DFT results

We ran LDA on LaNiP (#109) and found that its near-Fermi-level density of states (DOS, window half-width ≈ 0.2 eV) is 0.493 states/eV per atom. We ran PBEsol on Ti2MnB2 (#65) and found that its near-Fermi-level density of states (DOS, window half-width ≈ 0.2 eV) is 0.486 states/eV per atom, its modulus of rigidity (Hill average) is 149.8 GPa, its E_Hill is 371.3 GPa, its Hill-averaged Poisson ratio is 0.239, its longitudinal acoustic velocity (polycrystalline average) is 8.834 km/s and its transverse wave speed cT in a polycrystalline solid is 5.173 km/s. We ran LDA on VCu2 (#71) (in the VNi2 lattice) and found that its near-Fermi-level density of states (DOS, window half-width ≈ 0.2 eV) is 0.819 states/eV per atom and its mean Fermi velocity ⟨vF⟩ is 2.614 10⁵ m/s. We ran HSE06 on Nb2PtAl3 (#65) (+1% equibiaxial strain in (001)) and found that its near-Fermi-level density of states (DOS, window half-width ≈ 0.2 eV) is 0.264 states/eV per atom, its strain energy is 2.851 meV per atom and its direction-averaged in-plane stress σip (positive for tension) is 2.689 GPa. We ran HSE06 on CdZnPb2As4 (I-4) (on the lattice of CdZnPb2Sb4) and found that its near-Fermi-level density of states (DOS, window half-width ≈ 0.2 eV) is 0.045 states/eV per atom. We ran HSE06 on BaSr2Ga (P4/mmm) and found that its near-Fermi-level density of states (DOS, window half-width ≈ 0.2 eV) is 0.905 states/eV per atom, its mean Fermi velocity ⟨vF⟩ is 3.633 10⁵ m/s, its modulus of rigidity (Hill average) is 10.24 GPa, its E_Hill is 25.07 GPa, its C11 is 32.26 GPa and its C12 is 5.51 GPa. When Ga3Al2N3P2 (R3m) is calculated with AM05, the near-Fermi-level density of states (DOS, window half-width ≈ 0.2 eV) is 0.070 states/eV per atom. When W2GaC (#160) (in the V2GaC lattice) is calculated with r2SCAN, the near-Fermi-level density of states (DOS, window half-width ≈ 0.2 eV) is 0.477 states/eV per atom and the mean Fermi velocity ⟨vF⟩ is 4.531 10⁵ m/s.